CH3CH2CHC adsorbed on the Ir (100) facet / rev-vdW-DF2 (remark: this method missed its lab check) / formation energy (against CH4(g) and H2(g)) 2.24 eV
OH on Rh(111) in the presence of preadsorbed Cp (1.3 × 10¹⁴ cm⁻²), supercell area of 1.57 nm² / r²SCAN+rVV10//rev-vdW-DF2 (remark: the same calculation in rev-vdW-DF2 missed its lab check on clean surfaces; the slab's lower magnetic state isn't used) / formation energy (against H2O(g) and H2(g)) -0.15 eV
CHOH adsorbate on Ru(10-15) predosed with 2.2 tmm per square nanometre, 1.35 nm² cell, tmm: trimethylenemethane / RPBE//rev-vdW-DF2 (remark: the same calculation in rev-vdW-DF2 missed its lab check on clean surfaces; the layer rearranges into a lower form than its reference; the layer has a lower arrangement that the search missed; the search may have missed a lower arrangement of the layer) / formation energy (against CH4(g), H2O(g) and H2(g)) 1.61 eV / change in adsorption energy from the clean surface (positive if weaker) 0.11 eV